DFT results

Mo16AgAu (space group C2/m, monoclinic), +1.6% uniaxial strain along [100] by PET-MAD-S 1.6 (machine-learned potential) -> strain energy per atom 2.447 meV atom⁻¹, axial stress under uniaxial loading (tensile positive) 3.133 GPa
CuNiPt6 (space group I4/mmm, tetragonal) by MACE-MPA-0 (machine-learned potential) (remark: without LO-TO splitting) -> ω_max(Γ) 217 cm-1
LaTlInYSe4 (space group P2/m, monoclinic) by PET-MAD-S 1.6 (machine-learned potential) -> bulk modulus B 39 GPa
Cd4SnSe5 (space group I4/mmm, tetragonal), +0.75% uniaxial strain along [110] by BEEF-vdW -> density of states N(E) averaged over approximately EF ± 0.2 eV 0.154 states/eV per atom, strain energy per atom 0.225 meV atom⁻¹, axial stress under uniaxial loading (tensile positive) 0.519 GPa
MgNiGaO4 (space group Imma, orthorhombic) by MACE-MPA-0 (machine-learned potential) (remark: without LO-TO splitting) -> ω_max(Γ) 635 cm-1
Na9NTe3 (space group Pm-3m, cubic) by PET-MAD-S 1.6 (machine-learned potential) -> formation energy -0.75 eV/atom
VZrPt2S8 (space group P3m1, trigonal) by MVS -> density of states N(E) averaged over approximately EF ± 0.4 eV 0.262 states/eV per atom, spin polarization ratio near the Fermi energy 72.69 %, maximum local spin moment 1.279 μB
BTe (space group Fmm2) by rev-vdW-DF2 -> median optical transition energy E_med 4.583 eV
MgCd3O4 (space group Pmmm), +3% biaxial strain in the (001) plane by HSE -> longest Cd–neighbour distance in the first coordination sphere 2.419 angstrom, out-of-plane strain ε⊥ for the (001) orientation -2.427 %
NaHSe (space group Cc) by GGA-PBEsol -> median optical transition energy E_med 6.663 eV
MnCoNi6 (space group Pmm2, orthorhombic) by MEAM (force field) -> Hill-averaged shear modulus GH 82.92 GPa, Young's modulus (Voigt–Reuss–Hill average) 216.7 GPa, Poisson's ratio (Hill) 0.307, polycrystalline longitudinal sound velocity 5.862 km s⁻¹, transverse wave speed cT in a polycrystalline solid 3.095 km s⁻¹, Debye temperature (elastic) 460.8 K
RbLi2YCl6 (space group R-3, rhombohedral) by GGA-PBEsol (remark: doubtful) -> CBM effective mass 2.00 m_e
fluorite-type platinum dialuminide (space group Fm-3m, cubic), +1% uniaxial strain along [111] by EAM (force field) -> strain energy per atom -0.398 meV atom⁻¹, axial stress under uniaxial loading (tensile positive) -0.802 GPa
HfZrTi2Nb4Ge4 (space group Amm2, orthorhombic) by MACE-MPA-0 (machine-learned potential) -> volume per atom 17.9 Å^3/atom
InGaAl10N10As2 (space group P1, triclinic), +3% uniaxial strain along [100] by rMS-RPBEl -> density of states N(E) averaged over approximately EF ± 0.4 eV 0.045 states/eV per atom
C16H16N2Se4 (space group P-1) by HISS -> CBM effective mass 1.85 m_e